Calculated properties

| compound | symmetry | system | method | remark | result |
|---|---|---|---|---|---|
| amorphous InGaZnO4 (cooled at 3 K/ps) | - | O atom (bonded to 1 In, 1 Ga and 1 Zn; 2.57 Å from the defect) at an O vacancy holding one H (charge -1; as H on metal; the missing O was bonded to 2 In and 2 Zn; nearest metals In at 1.7 Å, Zn at 1.9 Å, In at 2.1 Å, Zn at 2.4 Å and Ga at 3.4 Å) | LAK on r2SCAN geometries | such values missed their lab check; a learned potential made the glass; it may ionize in a larger cell; metals trap two of the electrons, and in HSE06 such forms are almost never as stable as charge +1 | ¹⁷O quadrupole coupling C_Q (eQV_zz/h) 4.16 MHz |
| bare Rh(111) slab | - | Si atom (in Cl3Si; bonded to 3 Cl, and to 2 Rh of the surface) of the adsorbed product of the step SiCl4 → SiCl3* + Cl*, coverage 1.01 per nm² | r2SCAN ΔSCF on r2SCAN+rVV10 geometries | not checked against measurements; the product may have lower forms | XPS chemical shift of Si 2p3/2 vs. Si bonded to 4 Cl in SiCl4(g) (adsorbate-free surface work function added) -3.61 eV; initial-state Si 2p3/2 binding energy shift (vs. Si bound to 4 Cl in gaseous SiCl4, work function of the adsorbate-free surface added) -0.80 eV; final-state (FS) term of the Si 2p3/2 CLS (ref. Si bound to 4 Cl in SiCl4 gas, adsorbate-free surface WF added) -2.81 eV |
| reaction Ir(cod)(Cp)* → Ir(cyclo[CCHCHCHCH])(cod)* + H* on Ir(100) | - | cod: 1,5-cyclooctadiene | rev-vdW-DF2 | this method puts whole depositions too far uphill; an adsorbate's ring lies on the surface, and has nearly left its metal | energy of reaction with all species adsorbed separately -3.67 eV |
| monoclinic HfO2 | P21/c | W on Hf's site next to Zr on Hf's site, charge +1, spin 1/2, about C1 symmetry, nucleus: Hf with 7 O at 2.04 to 2.23 Å, 3.42 Å from the atom with the most spin | PBEsol on HSE06 geometries | hardly checked against measurements for such a metal; the isotropic part lacks core polarization | ¹⁷⁷Hf isotropic hyperfine parameter a_iso 30.6 MHz; ¹⁷⁷Hf anisotropic hyperfine parameter b (A∥ = a + 2b) 1.14 MHz |
| an N dangling bond (backed by three Ga) near the interface of Al2SiO5 on GaN(0001) | - | 1.1 Å into the GaN from interface 2, the N face, (000-1), of GaN against Al2SiO5, total charge 0, reaction: N-H + H′2 → N-H′ + HH′ | HSE06 + transition-state theory with a kT/h prefactor | one path at one site in one model; not checked against measurements | log10 of the forward rate constant (s⁻¹) from the ZPE-corrected barrier at 125 °C -5.6; log10 of the forward rate constant (s⁻¹) from the ZPE-corrected barrier at 400 °C 2.2; log10 of the ZPE-corrected reverse rate constant in s⁻¹ at 125 °C -5.6; log10 of the ZPE-corrected reverse rate constant in s⁻¹ at 400 °C 2.2 |
| 2H-AlN | - | B-on-Al substitution next to the H interstitial (B_Al–H_i), charge 0, spin 1/2, about Cs symmetry, nucleus: Al with 4 N at 1.89 to 1.96 Å, 3.28 Å from the atom with the most spin | DD-PBE0 on HSE06 geometries | this charge is never the stable one; the isotropic part lacks core polarization | isotropic hyperfine parameter a for ²⁷Al 69.5 MHz; ²⁷Al anisotropic hyperfine constant b (A∥ = a + 2b) 3.29 MHz |
| clean TiN(100) | - | surface Ti atom (bonded to 5 N, and to Cl of the adsorbate; 0.1 Å below the adsorbate-free surface's top heavy atom; one of 2 alike) beside the adsorbed product of the step TiCl3* → TiCl2* + Cl* (earlier: TiCl4 dissociates at its bond to Cl), coverage 0.86 per nm² | r2SCAN+rVV10 | the product may have lower forms | d_min(Ti–N) 2.05 Å; longest Ti–N bond length 2.20 Å; Ti(surface)-Cl(adsorbate) bond distance 2.58 Å |
| oxygen interstitial (O_i) in amorphous In-Ga oxide with In:Ga = 1:5 | - | at a site where it rests at charge 0 as a peroxide ion, with O bonded to Ga at 1.86 Å, Ga at 2.35 Å, and O bonded to Ga at 2.04 Å, Ga at 2.19 Å, In at 2.32 Å, Fermi level at the conduction band minimum, against ½O2 | HSE06 (relaxed in HSE06) | a learned potential made the glass; not checked against measurements, and a related check on crystals missed; one site in one model; includes a lasting rearrangement of the glass | formation energy in charge state 0 0.84 eV; formation energy in charge state -1 -0.10 eV; formation energy in charge state -2 -1.96 eV |
| amorphous indium-zinc oxide (1:5 In:Zn) | - | Zn atom (bonded to 5 O; 3.83 Å from the defect) at an O vacancy (charge +2; the missing O was bonded to 4 Zn; nearest metals Zn at 2.1 Å, Zn at 2.4 Å, Zn at 2.5 Å, Zn at 3.1 Å and Zn at 3.2 Å) | HSE06 on r2SCAN geometries | such values missed their lab check; a learned potential made the glass; includes a lasting rearrangement of the glass | nuclear quadrupole coupling constant C_Q of ⁶⁷Zn 16.8 MHz |
| Ti | P63/mmc, No. 194 | Ti-site Sn at the energy barrier top for 1/3[-12-10] shear on (10-10) | r²SCAN | this method probably overstates the magnetism | magnetic moment of Sn at the site nearest the fault plane 0.02 μB; local magnetic moment on Sn in the bulk-like region away from the fault 0.00 μB |
| entrance-channel complex of the gas-phase MoCl5 + CH3CH2OH → Mo(CH3CH2O)Cl4 + HCl protolysis | - | doublet | ωB97M-V//ωB97X-D3(BJ) | not checked against measurements | ΔH(298 K) relative to separated reactants -74.0 kJ mol⁻¹ |
| pristine bixbyite Y2O3(111) surface | - | ligand transfer O* + BF3 → O-BF2* + F*, which hands F to a top Y atom (originally bonded to 5 O), 1.94 nm² cell | RPBE//r2SCAN+rVV10 | not checked against measurements | E_ads of the reactant prior to reaction (more negative = stronger binding) -1.99 eV |
| one O2 molecule on suspended graphene containing a double vacancy whose 4 edge atoms are replaced by N | - | - | HSE06-D3(BJ) on r2SCAN+rVV10 geometries | r2SCAN+rVV10 missed its lab check on the few such cases measured; the gas bonds to the opening on its way, and may stay there; the molecule splits and forms again on the way; the molecule can also react with the sheet; partly strain, at r2SCAN+rVV10's lattice constant | permeation transition-state energy relative to the gas phase 2.97 eV; permeation barrier from the physisorbed state 3.08 eV |
| hydroxylated monoclinic ZrO2(-111) (bridging OH density 4.5 nm⁻²) | - | band of the O-H stretch of OH bonded to Hf and Zr (one mode per cell) at the reacting site after the step O-HfCl3* + H2O → O-HfCl2(OH)* + HCl (earlier: HfCl4 binds at O-H and loses Cl as HCl), 1.3 nm² cell | r2SCAN+rVV10 | not checked against measurements; the product may have lower forms | per-cell infrared absorption intensity for light polarized normal to the surface 1.9 km/mol |
| hydroxylated α-Al2O3(0001), with 15.3 bridging OH per nm² | - | reaction O-H* + O-Ga(OH)2* → (O)2Ga(OH)* + H2O (condensation; following O-H* + GaMe3 → O-GaMe2* + CH4 and then O-GaMe2* + H2O → O-GaMe(OH)* + CH4 and then O-GaMe(OH)* + H2O → O-Ga(OH)2* + CH4; the grafted Ga is bonded to one O and one OH of the surface), 1.37 nm² cell | r2SCAN+rVV10 | not checked against measurements | reaction energy ΔE with the products at infinite separation 1.27 eV; ΔE (reaction, separated products, best site found) 0.36 eV; E_adsorbed products − E_reactants, before desorption 0.34 eV; ΔE_des (gaseous product) 0.94 eV |
| amorphous gallium-zinc oxide (1:1 Ga:Zn) | - | O atom (of a hydroxyl; neighbours Ga at 1.85 Å (which has 4 O), Zn at 1.97 Å (4 O); H at 0.984 Å; 0.98 Å from the defect) at interstitial H (charge +1; as a hydroxyl; nearest metals Ga at 2.4 Å, Zn at 2.5 Å, Ga at 2.6 Å, Zn at 3.1 Å and Zn at 3.1 Å) | r2SCAN ΔSCF | a learned potential made the glass; includes a lasting rearrangement of the glass; without the cell's charged background, about 0.2 eV higher per unit of positive charge | O 1s binding energy relative to the average for oxygen in the defect-free film 1.21 eV |
| 4H-SiC | - | Mg-on-Si substitution next to Si on the C site (Mg_Si–Si_C), on the hexagonal site of Si and the quasi-cubic site of C, net spin 1 μB at charge +1 and 0 μB at charge 0, in a metastable form at charge 0 | HSE06 | it has rearranged away from the named sites; one charge is never the lowest (negative U); such barriers missed their lab check, and real ones can be far lower | Eb,n (classical, CC diagram, q = +1 before capture) 1.44 eV; Eb (Marcus), electron capture, q = +1 1.04 eV; classical h⁺ capture barrier (CCD curve crossing, q_initial = 0) 0.14 eV; activation barrier for capture of a hole at charge 0, Marcus model 0.02 eV |
| Al1 C1 Ti2 | P63/mmc, No. 194 | Bi diffusion via vacancies, on Al's site, paired with a vacancy of Al | optB86b-vdW on r2SCAN geometries | the same calculation in r2SCAN missed its lab check | activation energy for diffusion with a frozen-in vacancy concentration 0.57 eV |
| Si(111), with one Cl on each top Si atom | - | etch step (*Si)3SiCl + Br2(g) → (*Si)2SiBrCl + *SiBr (Br2 breaking the Si-Si back bond), 1.15 nm² cell | RPBE//r2SCAN+rVV10 | not checked against measurements; an adsorbed atom ends beneath the surface | reaction energy relative to the separated reactants, at the most favorable site found 3.84 eV |
| SnSSe (Se/Sn/S, bottom to top) atop monolayer HfSe2, AbC AcB stacking | - | sites lettered from the bottom, anions in capitals, strained to a common lattice | rev-vdW-DF2 | not checked against measurements; sensitive to the choice of valence shells | distance from the top atomic plane of the lower layer to the bottom atomic plane of the upper layer 3.040 Å |
| extra Ag atom in fluorosilicate glass (SiOF) with 7% F | - | mean over cells' lowest sites | r²SCAN | not checked against measurements; the glass is a bond-switching model | donor level (0/+) above Ev 4.19 eV; acceptor level (-/0) above Ev 5.33 eV |
| ZB AlN containing 12.5% indium and 12.5% lanthanum (cation basis) | - | stress-free, one quasi-random Al36In6La6N48 cell | r2SCAN+rVV10 | - | effective coordination of N atoms 3.5; average bond distance of N to its bonded neighbors 1.936 Å |
| a-Zn2SiO4 | - | reaction Zn-O + HF → Zn-F + H-O of one molecule with one Zn-O bond, at one 2.01 Å bond picked for a low transition state, with the attacked Zn bonded to 4 O, and the leaving O to 1 Si and 3 Zn at angles of 106°, 112° and 113° to the bond | r2SCAN on r2SCAN+rVV10 geometries | the same calculation in r2SCAN+rVV10 missed its lab check on reaction energies; a learned potential made the glass; other bonds change too; the search is unsure in glasses with a metal; the molecule falls apart with no barrier; includes a lasting rearrangement of the glass | E(product) − E(empty glass) − E(free molecule) -0.97 eV |
| monolayer In2Te3 in the α-In2Se3 structure | - | in a form that is polar, but stacked as AbBaC, on the polar form's lattice | r2SCAN+rVV10 | not checked against measurements | relative energy with respect to the polar structure 11.12 meV per 5-atom cell |
| amorphous gallium-zinc oxide (1:5 Ga:Zn) | - | O atom (bonded to 4 Zn; 3.57 Å from the defect) at an O vacancy (charge 0; the missing O was bonded to 5 Zn; nearest metals Zn at 1.9 Å, Zn at 2.0 Å, Zn at 2.1 Å, Zn at 2.4 Å and Zn at 2.6 Å) | r²SCAN | not checked against measurements; a learned potential made the glass; with the core hole its sign may differ | ΔEB(O 1s, initial state) with respect to the pristine-film O average 0.06 eV; O 1s binding energy shift in the initial-state approximation, relative to the same atom without the defect 0.09 eV |
| α-cristobalite SiO2(101) slab with 4.9 single Si–OH groups per square nanometer of surface | - | reaction O-GaMe2* + N2O → O-GaMe(OMe)* + N2 (oxidant's insertion; following O-H* + GaMe3 → O-GaMe2* + CH4; the grafted Ga is bonded to one O and one OH of the surface), 1.63 nm² cell | HSE06-D3(BJ)//r2SCAN+rVV10 with a CCSD(T) cluster correction | not checked against measurements | E(pre-reaction complex) − E(surface) − E(gas-phase reactant) -0.26 eV; net energy change from isolated reactants to isolated products -3.43 eV; E(adsorbed products before desorption) − E(separated reactants) -3.56 eV; ΔE_des (gaseous product) 0.13 eV |
| CH3CH2OH* → CH2CH2OH* + H* on Ru(0001) already carrying 2.0 × 10¹⁴ CH2CHCHCH2/cm² | - | 1.02 nm² cell | optB88-vdW//rev-vdW-DF2 | the same calculation in rev-vdW-DF2 missed its lab check on clean surfaces' barriers; it binds differently on the clean surface | change in transition-state energy from the clean surface, with both energies relative to the gas 0.32 eV |
| non-crystalline In–Ga–Zn oxide with [In]:[Ga]:[Zn] = 3:2:1 | - | O atom (neighbours Ga at 1.87 Å (which has 4 O), In at 2.08 Å (5 O), Zn at 2.08 Å (5 O), In at 2.20 Å (6 O)), defect-free, quenched sample 8, 1 eV broadening, energy scale calibrated to ZnO's measured peak | r2SCAN with half a core hole | such values missed their lab check; a learned potential made the glass | E_onset (O K-edge, σ = 0.25 Mb) 532.53 eV; centre of gravity of the oxygen K-edge X-ray absorption spectrum over 528–548 eV 539.00 eV; O K-edge XANES peak energy (peak 1 of 4) 534.2 eV; E_peak (O K-edge XAS, 2nd of 4 peaks) 536.2 eV; O K-edge XANES peak position (peak 3 of 4) 539.2 eV; O K-edge NEXAFS peak position (4th of 4) 542.8 eV |
| Ge(100)-2×1 saturated with one OH and one H per dimer (OH groups aligned on one side of the row) | - | band of the Ge-O stretch of OH bonded to Ge (3 modes per cell) at the reacting site before the step O-H* + Hf(NEtMe)4 → O-Hf(NEtMe)3* + HNEtMe, 1.3 nm² cell | rev-vdW-DF2 | - | average bond length for the stretching mode 1.830 Å |
| Sc-substituted m-phase HfO2 (P21/c) with a Sc cation fraction of 12.5% and a compensating O-vacancy fraction of 3.12% | - | clamped to the polar phase's (001) plane at +2% biaxial strain, in its own lowest orientation, one quasi-random Hf28Sc4O62 cell | r2SCAN+rVV10 | - | average bond distance of Hf to its bonded neighbors 2.118 Å |
| gaseous NbOCl3 | - | name: trichlorooxoniobium | binary-encounter-Bethe (BEB) theory on G0W0 levels//ωB97X-D3(BJ) | not checked against measurements | maximum total ionisation cross section by electron impact 15.2 Å²; peak position of the electron-impact ionization cross section 76 eV |
| an antiparallel bilayer of GaSe-type AlS on HfS2 in AbC AccA stacking | - | sites lettered from the bottom, anions in capitals, strained to a common lattice | r2SCAN+rVV10 | not checked against measurements | E_VBM − E_vac (top-side vacuum, k at 0.30 of Γ→K) -6.296 eV; layer 1 character of the valence-band maximum (bottom layer = 1) 10 %; layer 2 character of the valence-band maximum (bottom layer = 1) 90 %; E_CBM(M) − E_vac (top side) -5.136 eV; layer-resolved CBM weight (layer 1, numbered bottom to top) 99 %; layer-resolved CBM weight (layer 2, numbered bottom to top) 1 % |